At the DFT (r2SCAN) level, ZnGaPS in Pmn21 shows a bulk modulus of 82 GPa.
At the DFT (r2SCAN) level, Ga₂Zr₉C₆ in C2/m shows a bulk modulus of 126 GPa.
At the r²SCAN+rVV10 level, Ge₄SiS₆ in Cc shows a bulk modulus of 19 GPa.
According to DFT (r2SCAN), Sr₂₁B₆N₂₀ in P1 has a bulk modulus of 62 GPa.
According to DFT (r2SCAN), PtNiMo in Pmmn has a bulk modulus of 271 GPa.
At the DFT-PBEsol level, Th₃Sc₈Cs₃S₁₆ in R-3m shows a bulk modulus of 61 GPa.
According to r²SCAN+U, NiCsO₂F in Cmcm has a bulk modulus of 33 GPa.
According to r²SCAN+U, NiSrSi₂O₆ in C2/c has a bulk modulus of 128 GPa.
At the r²SCAN+U level, Ti₅PtO₁₂ in P-42₁m shows a bulk modulus of 239 GPa.
According to DFT (r2SCAN), Zn₇Au₉CuMg₃ in Pmmm has a bulk modulus of 118 GPa.
According to DFT (r2SCAN), Cd₉Au₂PtPd₆ in Cmmm has a bulk modulus of 125 GPa.
At the DFT (r2SCAN) level, AgAu3V4O16 in P-1 shows a bulk modulus of 22 GPa.
According to DFT (r2SCAN), K2SbOF5 in P21/m has a bulk modulus of 29 GPa.
According to r²SCAN+rVV10, Mg₂Ca₇Sb₂Te₆ in R-3m has a bulk modulus of 39 GPa.
According to DFT (r2SCAN), Hf₂As in Pnnm has a bulk modulus of 143 GPa.
According to DFT (r2SCAN), AlMn₁₀Si₉N₂₀ in P1 has a bulk modulus of 192 GPa.
At the DFT (r2SCAN) level, TiCoSi in Pnma shows a bulk modulus of 186 GPa.
According to DFT (r2SCAN), Hf₇PdO₁₆ in P1 has a bulk modulus of 224 GPa.
According to DFT (r2SCAN), RuMg₂H₆ in Fm-3m has a bulk modulus of 81 GPa.
At the DFT (r2SCAN) level, HfGd₃O₅N in Cmc2₁ shows a bulk modulus of 94 GPa.
According to DFT (r2SCAN), ThNiN₂ in I4/mcm has a bulk modulus of 189 GPa.
According to DFT (r2SCAN), Sc₄AuZn₈Ag₃O₁₆ in P-3m1 has a bulk modulus of 145 GPa.
At the r²SCAN+U+rVV10 level, Fe₁₇O₁₈ in P-1 shows a bulk modulus of 169 GPa.
According to DFT (r2SCAN), LiAl5Sb4Te2 in C2 has a bulk modulus of 46 GPa.